Computed values

formula	symmetry	method	frequency of ¹²¹Sb's highest NQR line [MHz]
antimony oxybromide	C2/m	r2SCAN+D4	128.5